Calculated properties

formula	symmetry	theory	K0 [GPa]
SnAg₂BeTeSe₃	#1	MACE-MPA-0 (machine-learned potential)	45
Ta₂RbNaS₄	#164	PET-MAD-S 1.6 (machine-learned potential)	76
HgYO₆I	#149	GGA-PBEsol	130
Sn₂GeSTe₂	#156	PET-MAD-S 1.6 (machine-learned potential)	28
Cd₆S₅Se	#157	Stillinger-Weber (force field)	60
MnV₃Zr₂	#166	GGA-PBEsol	169
ZrMg₂O₄	#74	GGA-PBEsol	140
CoFeNb₁₀	#139	PET-OMat-S (machine-learned potential)	180
AgAuRb₂S₂	#12	PET-OMAD-S (machine-learned potential)	15
Hf2CoSn3	Cmmm	GGA-PBEsol	100
Ga₅PAs₄	#82	GGA-PBEsol	72
Y₂TeS	#194	HSE	81
AlSc₂LaN₄	#160	GGA-PBEsol	183
V₂Ti₂CN₃	#6	GGA-PBEsol	309
AlMo₂Ti	#40	PET-MAD-S 1.6 (machine-learned potential)	176
YInO3	Cm	GGA-PBEsol	143
Sr3PBr3	Pm-3m	LDA	42
SnNbBa₂O₆	#123	HSE	137
TiZr₂HfN₄	#187	GGA-PBEsol	270
Al₂ZrSi	#63	PET-MAD-S 1.6 (machine-learned potential)	103
Ga₇P₃As₂Sb₂	#160	PET-OMat-S (machine-learned potential)	58
CuRu₂Mo	#139	GGA-PBEsol	280
W₃Zr₃Ge₂Si	#189	HSE	191
Sc₆Mg₂O	#225	PET-OMAD-S (machine-learned potential)	62